| Compound | Symmetry | Case | Method | Remark | Result |
|---|---|---|---|---|---|
| elementary step cyclo[C(C(CH₂)₂)CH(O)CHC(CH)CHCH]* + O* -> cyclo[C(C(CH₂)₂)CH(O)CHC(C)CHCH]* + OH* on the Ru(0001) surface | - | - | harmonic transition-state theory on RPBE//rev-vdW-DF2 | - | log10 of the forward rate constant in s⁻¹ at 200 °C, per site at unit coverages -0.8; log10 of the forward rate constant in s⁻¹ at 300 °C, per site at unit coverages 1.7; log10 of the forward rate constant in s⁻¹ at 400 °C, per site at unit coverages 3.4; log10 of the reverse rate constant in s⁻¹ at 300 °C, per site at unit coverages 5.1 |
| the reaction CH2C* → CH2* + C* on Ir(211) | - | - | r2SCAN+rVV10//rev-vdW-DF2 | not checked against measurements | reaction energy with each species adsorbed separately -0.09 eV |
| clean (001) face of TiSi₂ in the C54 structure | - | Ru atom (bonded to 4 O, and to Si of the surface) of intact adsorbed RuO4, coverage 0.64 per nm² | RPBE ΔSCF on r2SCAN+rVV10 geometries | its lab check passed, but had no case like this; the thin slab distorts; the surface is metastable, as it has a lower form; partly dissociated, with a bond stretched by over 18%; its calibration, in a metal, may not carry over; at best metastable, as a reacted form is lower; a bond of the surface opens; less sure for a transition metal in a compound | Ru 3d5/2 core-level binding energy relative to EF (calibrated against one experimental peak) 279.80 eV |
| a free-standing (10-10) film of 7 cation layers cut from wurtzite (P63mc) GaN | - | bare | r2SCAN on r2SCAN+rVV10 geometries | not checked against measurements | E_surf (mean of both faces) 1.88 J/m2; E − E_bulk(wurtzite, P63mc) 276.5 meV per cation; magnitude of the vacuum potential step across the slab 0.00 eV |
| tetragonal Nb₄N₃ | - | r2SCAN structure | PBEsol + Boltzmann transport with a constant mean free path | not checked against measurements | Δρ⊥/ρ0 (orbital, averaged over three axes, Bλ = 100 T·nm) 0.96 %; Δρ⊥/ρ0 (orbital, averaged over three axes, Bλ = 1000 T·nm) 27 %; three-axis-averaged longitudinal orbital magnetoresistance at Bλ = 100 T·nm 0.32 %; three-axis-averaged longitudinal orbital magnetoresistance at Bλ = 1000 T·nm 6.1 % |
| the a fault with a vector of about [0.6 -0.7 0.5], which began as the Ir-rich antiphase boundary on (2 1 0) with displacement vector 1/2[1 -1 1] in CsCl-type IrAl | - | - | LAK + Landauer transport | the same calculation in r2SCAN missed its lab check on pure metals' clean boundaries; it slid to another displacement vector as it relaxed | resistance-area product 7.65 fΩ m²; ⟨R⟩, average electron reflection probability 68.4 %; Landauer–Büttiker conductance per unit area 0.08942 ×10¹⁵ S/m² |
| non-crystalline In–Ga–Zn oxide with [In]:[Ga]:[Zn] = 2:1:2 | - | Zn atom (bonded to 4 O at 1.93 to 2.04 Å), defect-free, quenched sample 2 | LAK on r2SCAN geometries | such values missed their lab check; a learned potential made the glass | zinc-67 quadrupolar coupling C_Q 15.3 MHz |
| Ruddlesden-Popper Sr₂TiO₄ with Sr-site Ba substitution (x = 2/4 per formula unit) | - | lowest arrangement found, stress-free, space group Pmma, the ideal Ruddlesden-Popper cell's axes a ≤ b, single domain at 0 K and fixed strain | r2SCAN+rVV10 with PBEsol's Born charges and ε∞ | this method missed its lab check | εr along b between E = −1 and +1 MV/cm 91.9; P(1 MV/cm) − P(0) along b 8.05 μC cm⁻²; stored energy density at 1 MV/cm along the b axis 3.75 J/cm³ |
| PF₃ adlayer on the Mo(110) surface | - | 1.12 nm² cell | rev-vdW-DF2 | - | work function at an adsorbate density of 0.9 nm⁻² 5.14 eV; Bader net charge per adsorbed species (mean) at 0.9/nm² -0.51 e; work function at an adsorbate density of 1.8 nm⁻² 5.30 eV; Bader net charge per adsorbed species (mean) at 1.8/nm² -0.35 e; work function at an adsorbate density of 2.7 nm⁻² 5.35 eV; Bader net charge per adsorbed species (mean) at 2.7/nm² -0.41 e |
| Si(100)-(2×1) with the dangling bond of each dimer atom saturated by H | - | cell's unreacted Si-H bonds (7, held in place) around the step Si-H* + Si(nPr)(OMe)3 → Si-Si(nPr)(OMe)2* + MeOH, 1.2 nm² cell | PBEsol Born charges | not checked against measurements; the product may have lower forms; rough, from few k-points | ΣI_IR of their stretches (after the step, E ∥ surface normal) 74 km/mol |
| the aqueous cleavage of the Si-N bond of Si(OH)3-NHCH3 (a cluster model of SiCN) by H3PO4 | - | 3 further explicit waters, etchant at 1 mol/L, associative path | PBE0-D3(BJ)/SMD//B3LYP-D4 | this method missed its lab check; ωB97M-V's Si-N barriers are far below those from measured etch rates | Gibbs free energy barrier at 25 °C (largest rise from the reactants or any preceding minimum) 28.6 kJ mol⁻¹; log10(k_Eyring/s⁻¹) per bond at 25 °C with 1 mol/L etchant 7.8 |
| gaseous Sn(O)H | - | name: hydridooxotin | ωB97M-V//ωB97X-D3(BJ) | - | oxygen 2p content of the orbital containing the added electron in the relaxed negative ion 62 %; hydrogen 1s content of the orbital containing the added electron in the relaxed negative ion 13 %; tin 5p content of the orbital containing the added electron in the relaxed negative ion 12 %; tin 5s content of the orbital containing the added electron in the relaxed negative ion 9 %; r.m.s. radius of the attached electron's orbital in the geometry-optimised anion 1.9 Å |
| the reaction Ni(CO)2* → Ni(CO)* + CO* on Ni/Si-terminated NiSi(111) | - | - | harmonic transition-state theory on rev-vdW-DF2 | this method missed its lab check on barriers; no saddle was found on the path | log10 of the forward rate constant in s⁻¹ at 200 °C 11.5; log10 of the forward rate constant in s⁻¹ at 300 °C 11.8; log10 of the forward rate constant in s⁻¹ at 400 °C 12.0; log10 of the reverse rate constant in s⁻¹ at 300 °C, per site at unit coverages 9.0 |
| t-phase Hf₀.₅Zr₀.₅O₂ (space group P42/nmc) with 6.25 cation% Ti | - | stress-free, one quasi-random Hf15Zr15Ti2O64 cell | DFT (LDA) | not checked against measurements | shortest lattice parameter of the pseudocubic cell 5.006 Å; intermediate axis length of the pseudocubic unit cell 5.010 Å; longest pseudocubic lattice constant 5.105 Å |
| a-SiO₂ with an OH site density of 4.1 sites/nm² | - | reaction O-[C3H9Si]* + Zr(NMe2)4 → O-Zr(NMe2)3* + [C3H9Si]NMe2 (Zr(NMe2)4 = tetrakis(dimethylamido)zirconium) at a full inhibitor layer of (dimethylamino)trimethylsilane (bound by SiMe3(NMe2) + H* → SiC3H9* + C2H7N; 2.8 per nm²), less one molecule per cell,, 1.45 nm² cell | ωB97M-V//r2SCAN+rVV10 | not checked against measurements; one patch of a glass that a learned potential made; the slab has a lower form | saddle-point energy relative to the isolated reactants 1.24 eV; ΔE‡ (from the adsorbed state) 2.09 eV; reaction energy to the adsorbed products, relative to the separated reactants -0.24 eV; reaction energy from the separated reactants to the separated products -0.64 eV |
| bare monoclinic ZrO2(-111) | - | Si atom (in SiH3; bonded to 3 H, and to 2 Zr of the surface) of reacted Si2H6 (split into SiH3 (on O) and SiH3 (on Zr)), coverage 0.75 per nm² | PBEsol ΔSCF on r2SCAN+rVV10 geometries | not checked against measurements; other products may be lower | Si 2p3/2 XPS chemical shift referenced to the Si atom bonded to Si and 3 H in the free Si₂H₆ molecule -2.31 eV |
| N on O's site in amorphous In-Ga oxide (In:Ga = 3:1) | - | charge 0, with N bonded to Ga at 2.05 Å, In at 2.12 Å, In at 2.15 Å, In at 2.39 Å | DFT (r2SCAN) | a learned potential made the glass | Bader charge on that N atom -1.19 e |
| gaseous [Lu(NH2)3]2 | - | - | PBE0-D3(BJ) | - | shortest Lu-N distance, centre to ligand 2.127 Å; longest Lu–N distance from central atom to ligand 2.366 Å; q_IAO of the central Lu 1.25 e; net atomic charge of the central lutetium atom by Bader partitioning 2.12 e; r(M···M) between the two central atoms 2.817 Å |
| amorphous HfO2 with 6.7 OH per nm² | - | pyrrole adsorbed, 1.19 nm² cell | HSE06-D3(BJ)//r2SCAN+rVV10 | not checked against measurements; one patch of a glass that a learned potential made | molecular adsorption energy (negative if bound) -0.96 eV |
| Au | Fm3̄m, No. 225 | in shear on (111) along [11-2], other stresses relaxed | DFT (r2SCAN) | - | energy increase ΔE relative to the unsheared crystal at 1.4% shear strain 0.1 meV per atom; energy increase ΔE relative to the unsheared crystal at 3.5% shear strain 0.7 meV per atom; energy increase ΔE relative to the unsheared crystal at 7% shear strain 2.5 meV per atom; energy increase ΔE relative to the unsheared crystal at 8.8% shear strain 3.5 meV per atom; energy increase ΔE relative to the unsheared crystal at 10.5% shear strain 4.6 meV per atom; energy increase ΔE relative to the unsheared crystal at 14% shear strain 6.5 meV per atom |
| AlN(0001), with NH2 on three in four of the top Al atoms and NH3 on the rest | - | dimethylbis(methylcyclopentadienyl)hafnium adsorbed, 1.00 nm² cell | ωB97M-V//r2SCAN+rVV10 | not checked against measurements; the polar slab has an unscreened field | molecular adsorption energy (negative if bound) -0.83 eV |
| c-In₂O₃ | - | vacancy–Si defect pair (Vac(O)–Si(In)), in its lowest form at each charge | DFT (r2SCAN) | not checked against measurements | relaxation volume of the defect with charge +3, electron chemical potential at the VBM -3.3 Å^3; defect relaxation volume in charge state +3 at EF = E_CBM 12.9 Å^3; lowest (most negative or least positive) strain derivative of the formation energy among defect orientations, (001) biaxial tension, charge state +3, Fermi level at the valence band maximum 4 meV/%; upper bound over defect orientations of the formation energy change per unit tensile biaxial strain in the (001) plane, charge +3, Fermi level at VBM 60 meV/%; rate of change of the formation energy with uniaxial-stress tensile strain along [110], q = +3, Fermi energy at the valence band edge, lowest value over orientations -50 meV/%; upper limit over orientations of the formation energy vs. tensile strain slope, uniaxial stress along [110], charge +3, Fermi energy at the valence band edge 81 meV/% |
| low-density a-InGaZnO₄ model with ρ = 5.53 g·cm⁻³ | - | 96 O atoms, defect-free, quenched sample 7 | DFT (r2SCAN) | not checked against measurements; a learned potential made the glass | initial-state O 1s core-electron binding energy (CEBE) relative to the mean of all O atoms, averaged across the 3 with bonds to 1 In and 3 Zn 0.12 eV |
| NH₃ on clean Pt(111) | - | coverage 0.94 per nm², intact | r2SCAN+rVV10 | - | Q_Bader(adsorbate), net 0.27 e; work function shift upon adsorption -1.08 eV |
| V_O+H complex in a-InZnO with In:Zn = 1:2 | - | mean over sites | DD-PBE0 + transition-state theory with r2SCAN prefactors | a learned potential made the glass; not checked against measurements; in r2SCAN it would probably ionise first at some sites | log10(k/s⁻¹) of the lowest-barrier metal-to-metal H hop at 100 °C, q = +1 -8.5; log10(k/s⁻¹) of the lowest-barrier metal-to-metal H hop at 250 °C, q = +1 -2.2; log10(k/s⁻¹) of the lowest-barrier metal-to-metal H hop at 400 °C, q = +1 1.3 |
| non-polar orthorhombic (Pbcn) HfO2 with Si on 6.25% of the cation sites, with the dopants filling adjacent cation planes in turn, normal to the polar phase's b axis | - | stress-free, Hf30Si2O64 cell | HSE06 on r2SCAN+rVV10 geometries | not checked against measurements | calculated band gap (counting any defect levels) 6.12 eV |
| amorphous In-Ga oxide (In:Ga = 1:1) | - | O atom (bonded to 1 In and 2 Ga at 1.83 to 2.10 Å), defect-free, quenched sample 1 | HSE06 on r2SCAN geometries | such values missed their lab check; a learned potential made the glass | ¹⁷O NMR quadrupolar coupling parameter C_Q 3.48 MHz |
| loss of Cl⁻ from ZrCl₂I on gas-phase electron attachment to leave neutral ZrClI | - | - | B2GP-PLYP-D3(BJ)//ωB97X-D3(BJ) | not checked against measurements | thermochemical reaction threshold ΔE(0 K) 1.75 eV |
| wurtzite AlN co-doped with Mg (8.33% of cation sites) and Ti (8.33% of cation sites) | - | (0001) film at 0% biaxial strain, one quasi-random Al40Mg4Ti4N48 cell | DFT (r2SCAN) | not checked against measurements | a-axis lattice constant 3.151 Å; lattice constant c 4.987 Å |
| gas-phase oxidative addition Ru(cod)(CO)2 + H2 → RuH2(cod)(CO)2 | - | cod: 1,5-cyclooctadiene | PW6B95-D3(BJ)//ωB97X-D3(BJ) | the same calculation in ωB97M-V missed its lab check on activation energies | H(TS) − ΣH(isolated starting reactants) at 298 K for step 2 of 2 on the singlet path -42.0 kJ mol⁻¹ |
| xenon–iridium neutral-atom pair in isolation | - | lowest electronic state found, head-on collision, by centre-of-mass energy | scalar-relativistic PBE0 | not checked against measurements | apsis of the collision at 300 eV 1.025 Å; apsis of the collision at 1000 eV 0.768 Å; apsis of the collision at 3000 eV 0.565 Å |
| hydroxyl-covered α-Al₂O₃(0001) surface bearing 15.3 bridging OH groups nm⁻² | - | reaction O-H* + CoCp2 → O-Co(C5H5)* + CpH (first ligand exchange), 1.37 nm² cell | rev-vdW-DF2//r2SCAN+rVV10 | r2SCAN+rVV10 missed its lab check on barriers; a higher saddle may lie on the way; a lower path may exist; a spin crossing wasn't calculated; its electronic state is in doubt; the path was followed in a higher electronic state | transition-state energy relative to the adsorbed state 2.67 eV; energy of the transition state above the separated reactants 2.01 eV; reverse reaction barrier relative to the adsorbed product state 0.60 eV |